Computed values

[HSE] molybdenum tin sulfide MoSn4S10 [C2/m], two-dimensional (2D) nanosheet, 2 layers (remark: doubtful): calculated bandgap = 0.37 eV
[HSE12+SOC] rubidium gold carbide RbAuC2 [P4/mmm], (110) surface plane, 9.5 Å film: CBM depth below vacuum = 2.30 eV
[r2SCAN+D3(BJ)-ATM] CuC4N2H4Cl2, copper-site zinc in a sheet, 1 in 4: CBM depth below vacuum = 4.70 eV
[HSE06+D3] HfP2O6F2 [P-3m1]: average volume per atom = 13.9 A^3/atom
[HSE] magnesium scandium hafnium oxide MgSc6HfO12 [C2], neutral hafnium-on-scandium antisite defect (site 2 of 4), 40-atom cell, from the pure elements (remark: doubtful: two programs disagree under PBEsol): defect formation energy = 1.67 eV
[HSE] ordered Zr0.5Ti0.5N [I41/amd] (remark: doubtful: it includes the strain energy of another functional's geometry): enthalpy of formation = -1.77 eV atom⁻¹
[HSE] LaFeCoB2 [I-4m2], (100) surface, 7.3 Å film: E_vac − EF = 3.70 eV
[r²SCAN] silver copper tantalum telluride Ag2CuTaTe4 [P-42m], copper-site zinc, 1 in 4: energy of substitution = 0.73 eV